| Compound | Symmetry | Theory | Result |
|---|---|---|---|
| Ho3Al2 | P42/mnm | GGA-PBE | formation energy -0.33 eV/atom |
| CePtSi | Imm2 | r²SCAN | largest atomic moment 0.91 μB; size of the spin polarisation at Fermi level 62 % |
| monoclinic Br5SnY3 | C2/m | r2SCAN+rVV10 | mass that the first step gives off as Br 6.8 % |
| trigonal Ga2GeLi4Ni2 | P3m1 | r²SCAN | formation energy -0.33 eV/atom |